Calculated properties

According to rev-vdW-DF2//r2SCAN+rVV10, the removal of one surface atom as SiS(g) on initially bare Si(100), with buckled dimers (p(2×2)), after adsorbing 3.4 S per nm² (1.18 nm² cell) (remark: not checked against measurements; a rebuilt layer, which a real surface needn't reach; an upper bound) has a ΔE_removal at the most favorable site found, with any ligands drawn from the surface of 3.92 eV.
According to rev-vdW-DF2//r2SCAN+rVV10, the removal of one surface atom as SiO(g) on 4H-SiC(000-1), with one H on each top C atom, after adsorbing 1.0 O per nm² (0.98 nm² cell) (remark: not checked against measurements; a rebuilt layer, which a real surface needn't reach; an upper bound; on the hexagonally stacked one of this polytype's two terraces) has a ΔE_removal at the most favorable site found, with any ligands drawn from the surface of 7.94 eV.
According to HSE06//r2SCAN+rVV10, the removal of one surface atom as GeH3(g) on Ge(111), with one H on each top Ge atom, after adsorbing 4.8 H per nm² (1.25 nm² cell) (remark: not checked against measurements; a rebuilt layer, which a real surface needn't reach; an upper bound) has a ΔE_removal at the most favorable site found, with any ligands drawn from the surface of 3.04 eV.